DFT results

Crystal	Space group	Method	Formation enthalpy [eV atom⁻¹]
tetragonal Au8Zn intermetallic	I4/mmm	DFT-r2SCAN	-0.06
RbNpCl6	P-31c	r²SCAN+U	-1.87
trigonal rubidium potassium technetium fluoride RbKTcF6	P-31c	DFT-r2SCAN	-2.82
monoclinic potassium thallium silver chloride KTlAgCl3	P21/m	r²SCAN+rVV10	-1.35